1. monoclinic CsNbS₅ (P2₁/c, #14): r²SCANh net moment 0.0 μB per atom
2. orthorhombic Rb₃NaTe₂ (Pmn2₁, #31): HSE06 hybrid DFT energy of formation -1.1 eV per atom
3. orthorhombic Sc₄Sb₃Te (Cmmm, #65), (201) surface plane: r2SCAN meta-GGA work function 3.8 eV
4. rhombohedral Ca₃Si₉B₃₆C (R3m, #160): r2SCAN meta-GGA largest coupling of a longitudinal thickness vibration 0.0 %, largest longitudinal piezoelectric strain coefficient 0.0 pC/N, largest longitudinal piezoelectric stress coefficient 0.01 C/m², largest transverse coefficient e31,f of a clamped film 0.00 C/m², largest longitudinal piezoelectric voltage coefficient 0.4 mV m/N, largest harvesting figure e31,f²/ε 0.0 GPa
5. BaScPd2 (Pmmn): r²SCAN+rVV10 volume 26 Å³ per atom
6. MgSnO3 (R3c), temperature: 300, grain: 20: r2SCAN meta-GGA lattice thermal conductivity along c at 300 K by the Boltzmann equation in r2SCAN 20.51 W/(m K) [experiment: MgSnO3 (phase not stated): thermal conductivity 0.0808 W/(cm K), or 8.08 W/(m K) (321.7 K, bulk density 5.18 g/cm3, water absorption 0.26%)]
7. cubic Sc₄Pt₃Ga (Im-3m, #229): r²SCAN, for the best-conducting or the mean polarisation (remark: above a zero of ε1 at 2.36 eV that is too damped to count) energy of the lowest plasmon for the best-conducting or the mean polarisation 12.74 eV
8. tetragonal cadmium indium selenide (CdIn₂Se₄) (I-42m, #121): derived from AMSET without the carriers' screening of phonons (r²SCAN's bands fitted to HSE06's, with spin-orbit coupling), and from the phonons' Boltzmann equation (r²SCAN+rVV10) peak figure of merit with holes at 600 K for the lattice scaled from 300 K 0.21
9. orthorhombic Sc₃As₂ (Pnma, #62): r2SCAN meta-GGA (remark: the magnetic order is undecided) net moment 0.2 μB per atom
10. triclinic Ag₂HgGeSe₃S (P1, #1), (011) surface plane: r2SCAN meta-GGA surface energy 0.3 J/m²
11. Zr3Pd4Ge4 (Immm): DFT (PBEsol) net moment 0.0 μB per atom
12. AgTa2Te4 (Pm): r²SCAN+rVV10 net moment 0.0 μB per atom
13. cubic PdGa (P2₁3, #198): linear response in r²SCAN electron-phonon coupling λ 0.27
14. tetragonal La₂ReO₅ (I4/m, #87): r²SCAN+rVV10 net moment 0.0 μB per atom
15. orthorhombic Ba₂Ni₃N₂ (Aea2, #41): r2SCAN meta-GGA (remark: the magnetic order is undecided) largest atomic moment 0.38 μB, magnetisation 0.10 T, size of the spin polarisation at Fermi level 5 %, lead of parallel spins over the best other order 0.0 meV per magnetic atom
16. HfO2 (Pca21), (100) surface: r²SCAN+rVV10 surface energy 2.0 J/m²
17. hexagonal Y₃PdAl₃Si₂ (P-62m, #189), (11-21) surface plane: r2SCAN meta-GGA surface energy 1.3 J/m²
18. monoclinic Cu₂InTe₃ (Cc, #9): r²SCAN+rVV10 net moment 0.0 μB per atom
19. cubic Ta₂Co₆C (Fm-3m, #225): r2SCAN meta-GGA shear modulus 109 GPa, Young's modulus 285 GPa
20. orthorhombic K₂ZnGe₂O₆ (C222₁, #20): r2SCAN meta-GGA density 3.78 g/cm³, energy above competing phases -17 meV/atom, cohesive energy 4.45 eV/atom
21. tetragonal In₂AsP (I-42d, #122): Boltzmann equation in r²SCAN+rVV10 share of the lattice thermal conductivity that is tunnelling between modes at 300 K by the Boltzmann equation in r2SCAN 0.67 %, ratio of the best direction's lattice thermal conductivity to the worst's at 300 K by the Boltzmann equation in r2SCAN 1.05, lattice thermal conductivity in its worst direction at 300 K by the Boltzmann equation in r2SCAN 33.79 W/(m K), mean width of the phonons, as a share of their frequency, at 300 K by the Boltzmann equation in r2SCAN 0.79 %, mean lattice thermal conductivity at 300 K by the Boltzmann equation in r2SCAN 34.97 W/(m K)
22. CsSrSiO3(OH) (P21), (011) surface: r2SCAN meta-GGA surface energy 0.6 J/m²
23. tetragonal Cd₂SnSe₄ (I-4, #82), (101) surface plane: r²SCAN+rVV10 (remark: may be polar) surface energy 0.7 J/m²
24. tetragonal HgSnAs₂ (I-42d, #122): HSE06 with spin-orbit coupling inversion energy by HSE06 (negative if inverted) -0.77 eV